rev-vdW-DF2 gives SiBrI3* → SiBrI2* + I* on the Mo/Si-terminated (110) surface of tetragonal MoSi2 (remark: the barrier may be too low, as DFT didn't follow the whole path) a Si-I distance in the transition state (breaking bond) of 3.81 Å, a magnitude of the transition state's imaginary frequency (rigid slab) of 35 cm-1, a net Bader charge on the adsorbate in the transition state of -0.69 e and a zero-point correction to the forward barrier of 0.00 eV.